Simulation summary

[r²SCAN] CrSe [No. 139]: magnetization M = 0.00 μB/atom
[r²SCAN] Ca4O3 [No. 147] (remark: the magnetic order is undecided): magnetization M = 0.02 μB/atom
[r²SCAN] CaLa2IrO6 [No. 14] (remark: the magnetic order is undecided): magnetization M = 0.10 μB/atom
[r²SCAN+rVV10] MgMn2Te3 [No. 129]: magnetization M = 0.00 μB/atom
[r²SCAN+U+rVV10] NiFe2Cl6 [I-42d]: magnetization M = 1.11 μB/atom
[r²SCAN+rVV10] Cu3SnO4 [P-1] (remark: the magnetic order is undecided): magnetization M = 0.12 μB/atom
[r²SCANh] TeO3 [C2/c]: magnetization M = 0.00 μB/atom
[r²SCAN+rVV10] In2SiTe6 [Cm]: magnetization M = 0.00 μB/atom
[r²SCAN] LiMn2CuAs2 [No. 129]: magnetization M = 0.00 μB/atom
[r²SCAN] FeCoIrPt [P4/mmm]: magnetization M = 0.00 μB/atom
[r²SCAN+U] Ta2VO6 [No. 136]: magnetization M = 0.00 μB/atom
[r²SCAN+rVV10] Ag4CoS3 [No. 29]: magnetization M = 0.00 μB/atom
[r²SCAN+rVV10] Ta3Al3Bi4 [No. 220]: magnetization M = 0.17 μB/atom
[r²SCAN+rVV10] MgZr2SnO6 [No. 7]: magnetization M = 0.00 μB/atom
[r²SCAN] Li2BiIO5 [No. 19]: magnetization M = 0.00 μB/atom
[r²SCAN] MgNi3P2 [No. 12]: magnetization M = 0.00 μB/atom